Crystal	Symmetry	Case	Method	⟨d(O–Si)⟩ (defect O, 2 neighbors, 64-site cell, 1 k-point) [Å]
diamond cubic Si	Fd-3m	Pt on Si's site next to interstitial O, charge 0, Cs symmetry	RPBE at r2SCAN's lattice	1.643